Calculations on a (1 1 0)-oriented GaAlSb2 surface in Pca21 (10.6 Å film) with HSE06 hybrid DFT yield a computed band-gap energy of 0.55 eV.

Calculations on the (110) surface of TiNbCN in I41md (9.2 Å film) with r²SCAN+SOC yield a WF of 3.40 eV.

With r2SCAN meta-GGA, we obtain for AlBN2 in P-4m2 a V/N of 8.0 Å³ per atom.

Calculations on the neutral Ta vacancy (V_Ta) in TaMoIr2Co4 in Amm2 (32-atom cell, from the pure elements) with PET-OMat-S (machine-learned potential) yield an E_f of 4.07 eV.